Computed values

crystal  system  method  remark  result
clean Co(0001) surface  reaction [C4H9S]* + MoCl5 → Cl* + [C4H9S]MoCl4 at a full inhibitor layer of butanethiol (bound by BuSH → C4H9S* + ½ H2; 6.1 per nm²), supercell area 1.47 nm², p$_{gas}$ = 10 Pa  transition-state theory on r²SCAN+rVV10  not checked against measurements; the separated products may be too high; with estimated vibrations  Arrhenius activation energy for desorption of the gaseous product at 400 °C 1.10 eV; log10 of the pre-exponential of the product desorption step in s⁻¹ at 400 °C 19.7; log10 of the rate coefficient for desorption of the gaseous product in s⁻¹ at 400 °C 11.5
amorphous SiO2 with 4.1 OH per nm², carrying the product of O-H* + Mo(PhEt)2 → O-Mo(PhEt)(PhEt·H)*  reaction Mo(PhEt)(PhEt·H)* + H2 → MoH(PhEt)(PhEt·H)* + H* (with that H on an atom that held the fragment, and then MoC16H22 leaves to the gas), 1.45 nm² cell, gas at 10 Pa  transition-state theory on r²SCAN+rVV10  not checked against measurements; one patch of a glass that a learned potential made; the precursor's own reaction is doubtful; the slab has a lower form  Arrhenius activation energy for desorption of the gaseous product at 250 °C 1.29 eV; log10 of the pre-exponential of the product desorption step in s⁻¹ at 250 °C 19.8; log10 of the rate coefficient for desorption of the gaseous product in s⁻¹ at 250 °C 7.4
clean Ru(0001) surface  reaction C11H19O2* + H2 → Hthd + H* at a full inhibitor layer of 2,2,6,6-tetramethyl-3,5-heptanedione (enol) (bound by Hthd → C11H19O2* + ½ H2; 1.9 per nm²), supercell area 1.57 nm², p$_{gas}$ = 10 Pa  transition-state theory on r²SCAN+rVV10  this method missed its lab check on layers' densities and losses  Arrhenius activation energy for desorption of the gaseous product at 250 °C 1.81 eV; log10 of the pre-exponential of the product desorption step in s⁻¹ at 250 °C 21.8; log10 of the rate coefficient for desorption of the gaseous product in s⁻¹ at 250 °C 4.3
amorphous HfO$_{2}$ with 6.7×10¹⁴ OH/cm²  reaction O-H* + Hf(MeCp)2Me(OMe) → O-Hf(MeCp)2Me* + MeOH (Hf(MeCp)2Me(OMe) = methoxo(methyl)bis(methylcyclopentadienyl)hafnium) at a full inhibitor layer of ethanol (bound by EtOH + OH* → C2H5O* + H2O; 5.9 per nm²), supercell area 1.19 nm², p$_{gas}$ = 10 Pa  transition-state theory on HSE06-D3(BJ)//r²SCAN+rVV10  not checked against measurements; a surface atom is drawn up, over an unknown barrier; one patch of a glass that a learned potential made; the separated products may be too high; with estimated vibrations  Arrhenius activation energy for desorption of the gaseous product at 250 °C 0.30 eV; log10 of the rate coefficient for desorption of the gaseous product in s⁻¹ at 250 °C 12.8
clean (100) surface of TiN  reaction C2F3O2* → CF3* + CO2 at a full inhibitor layer of CF3COOH (bound by CF3COOH → C2O2F3* + ½ H2; 5.6 per nm²), 1.78 nm² supercell  transition-state theory on optB88-vdW//r²SCAN+rVV10  r2SCAN+rVV10 missed its lab check on layers' densities and losses; with estimated vibrations  Arrhenius activation energy for desorption of the gaseous product at 250 °C 0.40 eV; log10 of the rate coefficient for desorption of the gaseous product in s⁻¹ at 250 °C 12.3
amorphous WO3 with 4.1 OH per nm² (a model of tungsten's native oxide), carrying the product of O-H* + Ru(EtCp)(NC4H4) → O-Ru(EtCp)* + pyrrole  reaction Ru(EtCp)* + H2 → RuH* + EtCpH, supercell area 1.46 nm², p$_{gas}$ = 10 Pa  transition-state theory on rev-vdW-DF2//r²SCAN+rVV10  not checked against measurements; a structure isn't fully relaxed; one patch of a glass that a learned potential made; the reference surface relaxed to a lower form; with estimated vibrations  Arrhenius activation energy for desorption of the gaseous product at 250 °C 3.26 eV; log10 of the rate coefficient for desorption of the gaseous product in s⁻¹ at 250 °C -12.5
wurtzite CoO(0001) with 5.7 bridging OH per nm² (a model of cobalt's native oxide)  reaction O-H* + HfCp2Me2 → O-Hf(C5H5)2Me* + CH4 (HfCp2Me2 = bis(cyclopentadienyl)dimethylhafnium), 1.40 nm² cell, gas at 10 Pa  transition-state theory on optB88-vdW//r²SCAN+rVV10  not checked against measurements; this method nearly closes the oxide's gap  Arrhenius activation energy for desorption of the gaseous product at 250 °C 0.18 eV; log10 of the rate coefficient for desorption of the gaseous product in s⁻¹ at 250 °C 12.6
amorphous Al2O3 with 7.2 OH per nm²  reaction O-H* + Ru(acac)2(CO)2 → O-Ru(acac)(CO)2* + Hacac (Ru(acac)2(CO)2 = bis(acetylacetonato)dicarbonylruthenium), 2.22 nm² cell, gas at 10 Pa  transition-state theory on r²SCAN+rVV10  not checked against measurements; one patch of a glass that a learned potential made; the slab has a lower form  Arrhenius activation energy for desorption of the gaseous product at 250 °C 1.48 eV; log10 of the pre-exponential of the product desorption step in s⁻¹ at 250 °C 18.9; log10 of the rate coefficient for desorption of the gaseous product in s⁻¹ at 250 °C 4.7
clean W(110) surface  reaction C4H11O3Si* + H2 → Si(nBu)(OH)3 + H* at a full inhibitor layer of butyltrihydroxysilane (bound by Si(nBu)(OH)3 → SiC4H11O3* + ½ H2; 5.4 per nm²), supercell area 1.48 nm², p$_{gas}$ = 10 Pa  transition-state theory on optB88-vdW//r²SCAN+rVV10  r2SCAN+rVV10 missed its lab check on layers' densities and losses; may be too slow, as its settled product isn't used  Arrhenius activation energy for desorption of the gaseous product at 250 °C 1.33 eV; log10 of the rate coefficient for desorption of the gaseous product in s⁻¹ at 250 °C 9.5
a-MoO$_{3}$ surface (4.1 OH nm⁻²) representing the native oxide of molybdenum  reaction [C4H10O3P]* + Ru(tmm)(CO)3 → [C4H10O3P]Ru(tmm)(CO)2* + CO (Ru(tmm)(CO)3 = tricarbonyl(trimethylenemethane)ruthenium) at a full inhibitor layer of butylphosphonic acid (bound by BuPO3H2 + OH* → PC4H10O3* + H2O; 3.4 per nm²), less one molecule per cell,, supercell area 1.46 nm², p$_{gas}$ = 10 Pa  transition-state theory on optB88-vdW//r²SCAN+rVV10  not checked against measurements; its electronic state is in doubt; may be too low, as electrons probably enter the slab's coarsely sampled conduction band; one patch of a glass that a learned potential made; the reference layer relaxed to a lower form; with estimated vibrations  Arrhenius activation energy for desorption of the gaseous product at 250 °C 0.21 eV; log10 of the rate coefficient for desorption of the gaseous product in s⁻¹ at 250 °C 12.2
CoSi$_{2}$(111) terminating in a Si-Co-Si sandwich layer, without adsorbates  reaction [C6H6N]* + Ru(tmm)(CO)3 → [C6H6N]Ru(tmm)(CO)2* + CO (Ru(tmm)(CO)3 = tricarbonyl(trimethylenemethane)ruthenium) at a full inhibitor layer of aniline (bound by aniline → C6H6N* + H*; 3.6 per nm²), less one molecule per cell,, supercell area 1.10 nm², p$_{gas}$ = 10 Pa  transition-state theory on optB88-vdW//r²SCAN+rVV10  not checked against measurements; with estimated vibrations  Arrhenius activation energy for desorption of the gaseous product at 250 °C 1.43 eV; log10 of the rate coefficient for desorption of the gaseous product in s⁻¹ at 250 °C 2.6
θ-TaN(0001) with 1 ML NH on the next-layer N sites  reaction Mo(CO)6 → Mo(CO)5* + CO, supercell area 0.89 nm², p$_{gas}$ = 10 Pa  transition-state theory on r²SCAN+rVV10  not checked against measurements; a product has no bond to the surface, and might desorb; a structure isn't fully relaxed  Arrhenius activation energy for desorption of the gaseous product at 250 °C 0.13 eV; log10 of the pre-exponential of the product desorption step in s⁻¹ at 250 °C 13.9; log10 of the rate coefficient for desorption of the gaseous product in s⁻¹ at 250 °C 12.6
rutile SnO$_{2}$(110) with 4.7 nm⁻² terminal OH and 4.7 nm⁻² bridging OH  reaction O-H* + MoOCl4 → O-MoOCl3* + HCl, supercell area 1.29 nm², p$_{gas}$ = 10 Pa  transition-state theory on optB88-vdW//r²SCAN+rVV10  not checked against measurements; a lower, reacted state exists; other bonds change too; sensitive to the slab's thickness  Arrhenius activation energy for desorption of the gaseous product at 250 °C 0.43 eV; log10 of the rate coefficient for desorption of the gaseous product in s⁻¹ at 250 °C 10.5
amorphous TiO2 with 4.1 OH per nm²  reaction Ru(cymene)(chd) → Ru(cymene)* + chd (Ru(cymene)(chd) = (1,3-cyclohexadiene)(p-cymene)ruthenium), 1.46 nm² cell, gas at 10 Pa  transition-state theory on optB88-vdW//r²SCAN+rVV10  not checked against measurements; one patch of a glass that a learned potential made  Arrhenius activation energy for desorption of the gaseous product at 250 °C 0.87 eV; log10 of the rate coefficient for desorption of the gaseous product in s⁻¹ at 250 °C 8.3
amorphous Si3N4 with 4.3 NH2 and 4.3 NH per nm²  reaction N-H* + Ru(EtCp)2 → N-Ru(EtCp)* + EtCpH (Ru(EtCp)2 = bis(ethylcyclopentadienyl)ruthenium) at a full inhibitor layer of phenol (bound by phenol → C6H5O* + H*; 1.7 per nm²), less one molecule per cell,, 1.16 nm² cell, gas at 10 Pa  transition-state theory on ωB97M-V//r²SCAN+rVV10  not checked against measurements; its edge-sharing tetrahedra may be unusually reactive; one patch of a glass that a learned potential made; the slab has a lower form; with estimated vibrations  Arrhenius activation energy for desorption of the gaseous product at 250 °C 1.12 eV; log10 of the rate coefficient for desorption of the gaseous product in s⁻¹ at 250 °C 7.6
clean Cu(111) surface  reaction [C6H6N]* + SiH(NMe2)3 → NMe2* + [C6H6N]SiH(NMe2)2 (SiH(NMe2)3 = tris(dimethylamino)silane) at a full inhibitor layer of aniline (bound by aniline → C6H6N* + ½ H2; 5.4 per nm²), supercell area 1.48 nm², p$_{gas}$ = 10 Pa  transition-state theory on r²SCAN+rVV10  not checked against measurements; a surface atom is drawn up, over an unknown barrier; with estimated vibrations  Arrhenius activation energy for desorption of the gaseous product at 250 °C 0.70 eV; log10 of the pre-exponential of the product desorption step in s⁻¹ at 250 °C 18.3; log10 of the rate coefficient for desorption of the gaseous product in s⁻¹ at 250 °C 11.6
(0001)-oriented 4H-SiC whose topmost Si atoms each carry one OH  reaction O-H* + Hf(MeCp)2Me(OMe) → O-Hf(MeCp)2(OMe)* + CH4 (Hf(MeCp)2Me(OMe) = methoxo(methyl)bis(methylcyclopentadienyl)hafnium), supercell area 0.98 nm², p$_{gas}$ = 10 Pa  transition-state theory on optB88-vdW//r²SCAN+rVV10  not checked against measurements; on the hexagonally stacked one of this polytype's two terraces  Arrhenius activation energy for desorption of the gaseous product at 250 °C 0.15 eV; log10 of the rate coefficient for desorption of the gaseous product in s⁻¹ at 250 °C 12.0
NH$_{2}$/H-terminated Si(100)-(2×1) (one of each per dimer, all NH$_{2}$ on the same side of the dimer row)  reaction Si-H* + MoCl5 → Si-Cl* + MoHCl4 at a full inhibitor layer of butanethiol (bound by BuSH + NH2* → C4H9S* + NH3; 3.4 per nm²), supercell area 1.18 nm², p$_{gas}$ = 10 Pa  transition-state theory on HSE06-D3(BJ)//r²SCAN+rVV10  not checked against measurements; with estimated vibrations  Arrhenius activation energy for desorption of the gaseous product at 400 °C 1.07 eV; log10 of the rate coefficient for desorption of the gaseous product in s⁻¹ at 400 °C 11.4
hydroxylated monoclinic ZrO2(-111), with 4.5 bridging OH per nm², carrying the product of O-H* + Ru(cymene)(chd) → O-Ru(cymene)(chd·H)*  reaction Ru(cymene)(chd·H)* + H2 → RuH(cymene)* + chd·H2, supercell area 1.33 nm², p$_{gas}$ = 10 Pa  transition-state theory on optB88-vdW//r²SCAN+rVV10  not checked against measurements  Arrhenius activation energy for desorption of the gaseous product at 250 °C 1.04 eV; log10 of the rate coefficient for desorption of the gaseous product in s⁻¹ at 250 °C 8.2
AlN(0001), with NH2 on three in four of the top Al atoms and NH3 on the rest, carrying the product of N-H* + Ru(dmpd)2 → N-Ru(dmpd)* + Hdmpd  reaction Ru(dmpd)* + H2 → RuH* + Hdmpd, supercell area 1.00 nm², p$_{gas}$ = 10 Pa  transition-state theory on r²SCAN+rVV10  not checked against measurements; a structure isn't fully relaxed; the polar slab has an unscreened field; the precursor's own reaction is doubtful; the reference surface relaxed to a lower form  Arrhenius activation energy for desorption of the gaseous product at 250 °C 2.65 eV; log10 of the pre-exponential of the product desorption step in s⁻¹ at 250 °C 19.4; log10 of the rate coefficient for desorption of the gaseous product in s⁻¹ at 250 °C -6.2
disordered RuO2 layer on Ru(0001), with 3.8 OH per nm² (a model of ruthenium's native oxide), carrying the product of MoCl5 → MoCl4* + Cl*  reaction MoCl4* + H2 → MoHCl3* + HCl, supercell area 1.57 nm², p$_{gas}$ = 10 Pa  transition-state theory on r²SCAN+rVV10  not checked against measurements; one patch of a glass that a learned potential made; the precursor's own reaction is doubtful  Arrhenius activation energy for desorption of the gaseous product at 250 °C 0.75 eV; log10 of the pre-exponential of the product desorption step in s⁻¹ at 250 °C 16.2; log10 of the rate coefficient for desorption of the gaseous product in s⁻¹ at 250 °C 8.9
hydroxylated wurtzite ZnO(0001), with 5.6 bridging OH per nm²  reaction [C6H6N]* + Hf(NMe2)4 → NMe2* + [C6H6N]Hf(NMe2)3 (Hf(NMe2)4 = tetrakis(dimethylamido)hafnium) at a full inhibitor layer of aniline (bound by aniline + OH* → C6H6N* + H2O; 4.9 per nm²), less one molecule per cell,, 1.44 nm² cell, gas at 10 Pa  transition-state theory on optB88-vdW//r²SCAN+rVV10  not checked against measurements; a surface atom is drawn up, over an unknown barrier; in the adsorbed product the ligand only bridges to the surface; other bonds change too; the polar slab has an unscreened field; with estimated vibrations  Arrhenius activation energy for desorption of the gaseous product at 250 °C 1.75 eV; log10 of the rate coefficient for desorption of the gaseous product in s⁻¹ at 250 °C 6.4
Si$_{0.5}$Ge$_{0.5}$(100) carrying OH on the Si and H on the Ge of each dimer, alternately on either side of the row  reaction O-H* + HfCl4 → O-HfCl3* + HCl, supercell area 1.22 nm², p$_{gas}$ = 10 Pa  transition-state theory on r²SCAN+rVV10  not checked against measurements; one random arrangement of the alloy  Arrhenius activation energy for desorption of the gaseous product at 250 °C 0.40 eV; log10 of the pre-exponential of the product desorption step in s⁻¹ at 250 °C 15.6; log10 of the rate coefficient for desorption of the gaseous product in s⁻¹ at 250 °C 11.7